Computed values

We ran PBE+U on Fe2V3NiO8 [Cm] and found that its theoretical E_CBM − E_VBM over the mesh k-points only (may exceed the true E_g, taken as 0 if below 0.1 eV) is 1.23 eV.
We ran PBE+U on monoclinic CuCrP₂O₇ [#5] and found that its theoretical E_CBM − E_VBM over the mesh k-points only (may exceed the true E_g, taken as 0 if below 0.1 eV) is 0.00 eV.